Calculated properties

KY2AuTe4 in Cmcm was studied in r2SCAN+rVV10, where its volume equals 31.6 Å³/atom. Within r²SCAN, Fe5Ga in Cmmm is found to have an average partial charge on iron by Bader partitioning of 0.03 e and an average partial charge on gallium by Bader partitioning of -0.14 e. Within r²SCAN, Na3PtIn3O8 in R-3m is found to have a calculated bandgap energy of 2.50 eV. ZnFeSnF6 in C2 was studied in r2SCAN+U, where its elastic constant C46 equals 8.8 GPa. Within r²SCAN, HfRhIrIn in F-43m is found to have a colour parameter L* of 71, an a* of 9, a b* coordinate in CIELAB colour space of 2 and a C*ab of 9. Within r²SCAN, TaV2Sb in P42/mmc is found to have an imaginary part of the interband dielectric function at 0.5 eV of 72, an imaginary part of the interband dielectric function at 0.75 eV of 54, an imaginary part of the interband dielectric function at 1 eV of 47, an imaginary part of the interband dielectric function at 1.25 eV of 37, an imaginary part of the interband dielectric function at 1.5 eV of 36 and an imaginary part of the interband dielectric function at 2 eV of 32. Ti4Ge2CO in P-3m1 was studied in r²SCAN, where its average volume of titanium atoms by Bader partitioning equals 9.8 Å3, its average volume of germanium atoms by Bader partitioning equals 20.7 Å3, its average volume of carbon atoms by Bader partitioning equals 12.5 Å3 and its average volume of oxygen atoms by Bader partitioning equals 10.7 Å3. K2CaThF8 in I-4m2 was studied in r2SCAN shifted to the HSE06 gap, where its optical absorption edge at 1 μm⁻¹ (direct transitions only) equals 9.34 eV, its calculated blueshift of the absorption onset from the bandgap equals 0.25 eV, its optical absorption edge at 10 μm⁻¹ (direct transitions only) equals 9.45 eV, its absorption coefficient at 589 nm from direct transitions equals 0.00 per μm and its ideal solar cell efficiency for a 0.5 μm thick absorber with direct absorption only equals 0.0 %.